Computed values

Formula & Case & Method & Remark & Result \\
\hline
Si in place of Ge at the interface of Al(001) on Ge(001) & 1.55×10¹⁴ per cm² & r²SCAN & an idealized interface; this method failed its lab check & segregation energy (from the interior of Ge) 0.02 eV; shift of the electron barrier (doped less clean) 0.00 eV \\
Si→Sb substitution at the CoSi2(110)/Si(110) junction interface & impurity sheet density 1.59×10¹⁴ cm⁻² & r²SCAN & the contact is strongly strained; an idealized interface; this method failed its lab check & segregation energy (from the interior of Si) -0.64 eV; segregation energy (from the interior of CoSi2) -0.97 eV; partition energy (inside CoSi2 less inside Si) 0.33 eV \\
Si→P substitution at the TiN(111)/Si(111) junction interface & impurity sheet density 1.95×10¹⁴ cm⁻² & HSE06 & the reference site may not be converged; an idealized interface; the same calculation in r2SCAN failed its lab check & segregation energy (from the interior of Si) -1.03 eV \\
NiSi(100)/Si(111) interface with Bi substituted for Si & impurity sheet density 1.3×10¹⁴ cm⁻² & HSE06 & the contact is strongly strained; the reference site may not be converged; an idealized interface; the same calculation in r2SCAN failed its lab check & segregation energy (from the interior of Si) -0.93 eV; segregation energy (from the interior of NiSi) -1.40 eV; partition energy (inside NiSi less inside Si) 0.46 eV \\
S in place of N at the interface of Al0.25Ga0.75N on GaN(0001) & 2.85×10¹⁴ per cm² & HSE06 & - & segregation energy (from the interior of GaN) -0.03 eV; segregation energy (from the interior of Al0.25Ga0.75N) -0.12 eV; partition energy (inside Al0.25Ga0.75N less inside GaN) 0.10 eV \\
substitutional Sc on the Ga or In site at the In0.25Ga0.75N/GaN(0001) heterointerface & impurity sheet density 2.85×10¹⁴ cm⁻² & HSE06 & a nearly equal site gives another shift & segregation energy (from the interior of GaN) -0.09 eV; segregation energy (from the interior of In0.25Ga0.75N) -0.02 eV; partition energy (inside In0.25Ga0.75N less inside GaN) -0.07 eV; shift of the band offsets (In0.25Ga0.75N less GaN) 0.13 eV \\
substitutional Mg on Ge or Si sites at the Ge/Si(110) interface & impurity sheet density 0.8×10¹⁴ cm⁻² & r²SCAN & - & segregation energy (from the interior of Si) -1.01 eV; segregation energy (from the interior of Ge) 0.07 eV \\
interfacial Mg occupying the Ga site at the Pd(001)/GaN(0001) contact & impurity sheet density 1.42×10¹⁴ cm⁻² & HSE06 & the reference site may not be converged; a lone dopant may differ; an idealized interface; the same calculation in r2SCAN failed its lab check on Si and Ge & segregation energy (from the interior of GaN) -1.12 eV \\